Calculated properties

Compound  Symmetry  System  expt.  Functional  Remark  Result
MnAl6Ge2  P-62m  on the lattice of MnAl6Si2  -  HSE06  -  density of states within about 0.2 eV of the Fermi level 0.213 states/eV per atom; shear modulus (Hill average) 65.94 GPa; Young's modulus (Hill average) 166.6 GPa; elastic constant C11 214.4 GPa; elastic constant C12 83.12 GPa; elastic constant C13 76.77 GPa
MnTi  P4/nmm, no. 129  -  -  PBEsol  -  formation energy -0.09 eV/atom
PbSeTe2Zn2  P3m1, no. 156  -  -  r²SCAN  -  density 5.947 g/cm³; mean distance to the nearest neighbour 2.666 Å; lattice constant a 4.244 Å; lattice constant c 12.03 Å; mean distance from the Zn site to its 4 nearest neighbours 2.604 Å
C46H44N6Se2  P-1, no. 2  -  -  rVV10  -  volume 9.7 Å³/atom
Ir2MnMo  P4/mmm, no. 123  -  -  PBEsol+SOC  -  magnetic moment 0.28 μB/atom
IOSb  P4/nmm, no. 129  -  -  HSE06+D3  -  density 6.296 g/cm³; mean distance to the nearest neighbour 2.598 Å; lattice constant a 3.852 Å; lattice constant c 9.407 Å; mean distance from the I site to its 8 nearest neighbours 3.423 Å
RuPdSb  F-43m  -  -  WC  doubtful: it includes the strain energy of another functional's geometry  formation energy 0.12 eV/atom
Ag2CdSe4Si  I-42m, no. 121  -  -  PET-MAD-S 1.6 (machine-learned potential)  -  lowest optical phonon at the zone centre (negative if imaginary) 27.32 cm⁻¹
Cd3S2Sn3Te4  Pm, no. 6  -  -  PBEsol  -  mean distance from the Cd site to its first shell of neighbours 2.963 Å
Fe4CoAl5  P4/mmm  -  -  SevenNet-l3i5 (machine-learned potential)  -  shear modulus (Hill average) 101.3 GPa; Young's modulus (Hill average) 258.9 GPa; elastic constant C11 284.9 GPa; elastic constant C12 151.3 GPa; elastic constant C13 148.2 GPa; elastic constant C33 285.1 GPa
F2OSb2Sr2Ti2  I4/mmm, no. 139  under biaxial strain of +2% in the (001) plane, other dimensions fixed  -  optB88-vdW  -  density of states within about 0.2 eV of the Fermi level 0.454 states/eV per atom; energy relative to the unstrained cell 9.895 meV/atom; mean in-plane stress, positive in tension 3.733 GPa
S3SeW2  R3m, no. 160  R3m chemical order, 20% hetero-pairs  -  rVV10  -  formation energy -0.78 eV/atom
CoMn5  P-62m, no. 189  -  -  r²SCAN  doubtful: two programs disagree under PBEsol  extinction coefficient at 589 nm 5.830; refractive index at 193 nm 0.686; extinction coefficient at 193 nm 2.120
Mn3Ni7PdPt  Pmmm, no. 47  -  -  PBEsol  -  density of states within about 0.4 eV of the Fermi level 1.102 states/eV per atom; spin polarisation near the Fermi level 5.08 %; largest spin moment on one atom 3.216 μB
AsP3Sb4Sc8  I4/mmm, no. 139  -  -  vdW-DF-C09  -  density of states within about 0.4 eV of the Fermi level 0.165 states/eV per atom
Cu9ScY2  R-3m, no. 166  -  -  r²SCAN  -  density of states within about 0.4 eV of the Fermi level 0.616 states/eV per atom
ramsdellite O2Ti  Pnma, no. 62  uniaxially strained by +3% along [010]  unstrained O2Ti (anatase, I41/amd): hole mass = 0.8 m_e  PBEsol  -  hole mass (harmonic mean over directions) 1.562 m_e; energy relative to the unstrained cell 10.09 meV/atom; uniaxial stress, positive in tension 9.339 GPa
LaAuInGa2  Imm2  -  -  PET-OMat-S (machine-learned potential)  -  formation energy -0.60 eV/atom
3R-MoS2  R3m  +4.5% shear strain between [11-20] and [0001]  MoS2 (P63/mmc): electron mass = 0.85 m_e (approximate, electron-doped surface layer, density of order 1e13 cm-2, ARPES)  TASK  doubtful  electron effective mass 0.64 m_e
Pd2PuSi2  I4/mmm, no. 139  under biaxial strain of +1.6% in the (110) plane  -  PBEsol  -  volume 16.8 Å³/atom
C3MoSiV  P3m1, no. 156  -  -  PBEsol  -  density of states within about 0.2 eV of the Fermi level 0.469 states/eV per atom
F6MgMo  P-31c, no. 163  -  -  CHGNet 0.3.0 (machine-learned potential)  -  bulk modulus 25 GPa
Lu2S3  R-3m, no. 166  under biaxial strain of +1% in the (0001) plane  -  HSE06+D3  -  volume 25.9 Å³/atom
B2BaO4  R3c, no. 161  ε = +2% along [0001], all other strain components zero  -  r²SCAN  without LO-TO splitting  highest zone-center phonon 1545 cm-1